First-principles data

the cesium calcium hafnium oxide Cs2CaHfO4 [P21/m] was studied in DFT-r2SCAN, where its static permittivity equals 9.5.

the cadmium tin telluride CdSn4Te5 [P3m1] was studied in r2SCAN+rVV10, where its static permittivity equals 71.5.

LiKSiF6 [P-31c] was studied in r2SCAN+rVV10, where its static permittivity equals 4.5.

Experiment gives Bi2S3 (Pnma) a static permittivity of 100 (single crystal). Within r2SCAN+rVV10, the bismuth sulfide Bi2S3 [R-3m] is found to have a static permittivity of 54.3.

Sr3RbSbO6 [R-3c] was studied in DFT-r2SCAN, where its static permittivity equals 16.8.

Within DFT-r2SCAN, the scandium tantalum oxide ScTaO4 [Pnc2] is found to have a static permittivity of 24.3.

Within DFT-r2SCAN, delafossite ScAgO2 is found to have a static permittivity of 12.2.

Within DFT-r2SCAN, KZnAs [P63/mmc] is found to have a static permittivity of 11.9.

Within r2SCAN+rVV10, Ca2TlAsTe4 [Cm] is found to have a static permittivity of 87.6.

the cesium tantalum fluoride CsTaF6 [R-3] was studied in DFT-r2SCAN, where its static permittivity equals 5.7.

the sodium lithium antimonide NaLi2Sb [Fm-3m] was studied in DFT-HSE06, where its static permittivity equals 15.6.

SrLu2O7B2 [Pnma] was studied in DFT-r2SCAN, where its static permittivity equals 9.9.

Within r2SCAN+rVV10, TiS2C2N2Cl2 [P-1] is found to have a static permittivity of 20.0.

As measured, NbNaO3 (perovskite, Pbcm) has a static permittivity of 350. Within DFT-r2SCAN, rhombohedral NbNaO3 [R3c] is found to have a static permittivity of 39.9.

Th2(CN2)N2 [P-3m1] was studied in DFT-r2SCAN, where its static permittivity equals 17.6.

the nickel phosphide NiP2 [R-3] was studied in DFT-r2SCAN, where its static permittivity equals 28.2.

the sodium vanadium molybdenum oxide NaVMoO6 [Cm] was studied in DFT-r2SCAN, where its static permittivity equals 12.5.

Within r2SCAN+rVV10, Ba2GeBr6 [P31m] is found to have a static permittivity of 10.2.

cubic Cs3Sb [Fm-3m] was studied in DFT-HSE06, where its static permittivity equals 21.0.

Within DFT-HSE06, BiMgO4B [Pnma] is found to have a static permittivity of 20.4.

Within r2SCAN+rVV10, Pb2SeI2 [R-3m] is found to have a static permittivity of 35.0.

Within DFT-r2SCAN, the cesium lead fluoride CsPbF3 [R3c] is found to have a static permittivity of 13.5.

ZrNBr [I-4m2] was studied in r2SCAN+rVV10, where its static permittivity equals 15.5.

Within r2SCAN+rVV10, chalcopyrite ZnSiAs2 is found to have a static permittivity of 12.5.